[r2SCAN meta-GGA] monoclinic Ca2Pd2In intermetallic (C2/c), (1 1 0) face, Pd-terminated, with Ca beneath and, on the other side, terminated by 2 Ca, with Pd beneath: mean surface energy γ = 0.98 J m⁻², tensile surface stress averaged over both faces and all in-plane directions = 0.6 N/m
[DD-RSH-CAM] cubic BN (boron nitride) (F-43m), interstitial N: emission bandwidth at 300 K for electron capture by a center of charge 0 = 0.80 eV
[HSE06 hybrid DFT] triclinic Ba2V2O7 (barium pyrovanadate) (P-1), (1 0 0) face, terminated by half a layer of O, with O beneath, from the bulk band edges: EA = 2.97 eV
[r2SCAN meta-GGA] tetragonal WSi2 (I4/mmm), dilute Pt solute (remark: it replaces W; with a chemical potential of -0.94 eV for the replaced atom): solution energy E_sol (elemental solute reference) = 1.17 eV
[r2SCAN meta-GGA] Cr0.25Ni0.75Si (P213), random alloy: formation enthalpy = -0.35 eV per atom
[r2SCAN meta-GGA] orthorhombic calcium gallium arsenide (Ca3Ga2As4) (Pnnm), (1 1 0) face, As-terminated, with Ga, Ca and As beneath: surface energy = 0.67 J m⁻²
[r2SCAN with HSE06 band edges] orthorhombic BaNb2O6 (barium metaniobate) (Pbam), interstitial Ba (remark: further charges may be stable): no. of unpaired electrons for defect charge +2 = 0.00, no. of unpaired electrons for defect charge +1 = 1
[r2SCAN with HSE06 band edges] TiGe2O6 (C2/c), Cl on O's site, site 8f at 0.13 0.48 0.94 (remark: further charges may be stable): (0/+1) donor level above the valence band = 3.92 eV, donor ionization energy (0/+1) = 1.21 eV
[r2SCAN meta-GGA] tetragonal MgCrPd6 intermetallic (P4/mmm), (0 0 1) face, terminated by 2 Pd, with CrPd beneath: WF = 4.88 eV
[r2SCAN meta-GGA] rhombohedral LaRh3 intermetallic (R-3m), lanthanum–rhodium anti-site defect pair, charge: 0: energy cost of swapping two nearby atoms = 2.26 eV
[HSE06 hybrid DFT] ZrO2, Ag migration by the interstitial mechanism, monoclinic, charge +2, unpaired electrons: 1 (remark: this method missed its lab check): Em (3D) = 2.56 eV
[HSE06 hybrid DFT] zircon-type scandium orthophosphate, interstitial Sc: (+2/+3) triple donor level above the valence band = 3.81 eV, (+2/+3) triple donor level below the conduction band = 2.88 eV, (+1/+2) double donor level above the valence band = 4.42 eV, (+1/+2) double donor level below the conduction band = 2.28 eV, (0/+1) donor level above the valence band = 5.00 eV, donor ionization energy (0/+1) = 1.70 eV
[r2SCAN+rVV10] orthorhombic PbS (lead sulphide) (Cmcm), (0 1 0) face, Pb-terminated, with S beneath: work of cleavage = 31.0 meV Å⁻², isotropic part of the surface stress tensor (positive for tension) = 0.0 N/m
[r2SCAN meta-GGA] orthorhombic calcium hydride(1 0 0) slab, H-terminated, with H and Ca beneath: theoretical forbidden gap width at the crystal surface = 3.51 eV
[r2SCAN+rVV10 with HSE06 band edges] orthorhombic rubidium magnesium arsenide (Rb2Mg5As4) (Cmcm), Ge on the As site, 8f site at (0, 0.27, 0.1): no. of unpaired electrons for defect charge +1 = 2, no. of unpaired electrons for defect charge 0 = 1, no. of unpaired electrons for defect charge -1 = 0.00
[r2SCAN meta-GGA] NiPdGe (P4/nmm), (100) surface, ending in NiPdGe over NiPdGe: WF = 4.66 eV